DFT results

1. GeMg<sub>2</sub>P<sub>4</sub>Sn [I-4, no. 82], temperature: 300, mass of: Mg, mass: 112.4: Boltzmann equation in r2SCAN, with Mg's mass set to 112.4 relative coherence contribution to the lattice thermal conductivity at 300 K (BTE, r2SCAN, one element's mass changed) 0.30 %, 4-phonon to total scattering rate ratio τ<sub>4ph</sub>⁻¹/τ<sub>tot</sub>⁻¹ for heat-carrying modes with one element's mass rescaled (phonon BTE, r2SCAN, 300 K) 9.8 %, phonon mean free path at 50% cumulative lattice thermal conductivity at 300 K (BTE, r2SCAN, one element's mass changed) 376.4 nm, BTE-calculated LTC along the a axis at 300 K using r2SCAN with one element assigned a different mass 18.87 W/mK, κ<sub>l</sub>,b (300 K, BTE, r2SCAN, mass substitution on one element) 18.87 W/mK, phonon thermal conductivity in the c direction at 300 K from the BTE with r2SCAN force constants and one element assigned a different mass 18.92 W/mK